{"compound": "NaAlGe", "space_group": "P4/nmm", "system": "cell and coordinates from the r²SCAN meta-GGA", "method": "DFT-r2SCAN", "Sharvin conductance per unit area through the (001) plane [×10¹⁵ S/m²]": 0.0170, "Sharvin conductance per unit area through the (100) plane [×10¹⁵ S/m²]": 0.0844, "Sharvin conductance per unit area through the (110) plane [×10¹⁵ S/m²]": 0.0938, "Sharvin conductance per unit area through the (101) plane [×10¹⁵ S/m²]": 0.0757, "Sharvin conductance per unit area through the (111) plane [×10¹⁵ S/m²]": 0.0876}
{"compound": "Nb4V2Si5", "space_group": "Ibam", "system": "structure optimized with r2SCAN, axes chosen so that b > a > c", "method": "r2SCAN with spin–orbit coupling", "Sharvin conductance per unit area through the (001) plane [×10¹⁵ S/m²]": 0.404, "Sharvin conductance per unit area through the (100) plane [×10¹⁵ S/m²]": 0.364, "Sharvin conductance per unit area through the (010) plane [×10¹⁵ S/m²]": 0.266, "Sharvin conductance per unit area through the (110) plane [×10¹⁵ S/m²]": 0.353, "Sharvin conductance per unit area through the (101) plane [×10¹⁵ S/m²]": 0.410, "Sharvin conductance per unit area through the (011) plane [×10¹⁵ S/m²]": 0.401}
{"compound": "Y4PtGa12", "space_group": "Im-3m", "system": "r2SCAN structure", "method": "r2SCAN with spin–orbit coupling", "Sharvin conductance per unit area through the (001) plane [×10¹⁵ S/m²]": 0.268, "Sharvin conductance per unit area through the (110) plane [×10¹⁵ S/m²]": 0.266, "Sharvin conductance per unit area through the (111) plane [×10¹⁵ S/m²]": 0.273}
{"compound": "SrCa2In2Ge", "space_group": "Cmcm", "system": "r2SCAN structure, axes a < b < c", "method": "r2SCAN with spin–orbit coupling", "Sharvin conductance per unit area through the (001) plane [×10¹⁵ S/m²]": 0.103, "Sharvin conductance per unit area through the (100) plane [×10¹⁵ S/m²]": 0.380, "Sharvin conductance per unit area through the (010) plane [×10¹⁵ S/m²]": 0.0932, "Sharvin conductance per unit area through the (110) plane [×10¹⁵ S/m²]": 0.356, "Sharvin conductance per unit area through the (101) plane [×10¹⁵ S/m²]": 0.361, "Sharvin conductance per unit area through the (011) plane [×10¹⁵ S/m²]": 0.112}